Formula & Symmetry & Case & Functional & Remark & Work function φ [eV] \\
\hline
TiVCN & P4/mmm & (1 1 0) face, thickness t = 4.1 Å & r²SCAN+rVV10 & - & 3.29 \\
Ba4Zr3SnP4Cl4 & - & nanosheet & GGA-PBE & doubtful & 3.46 \\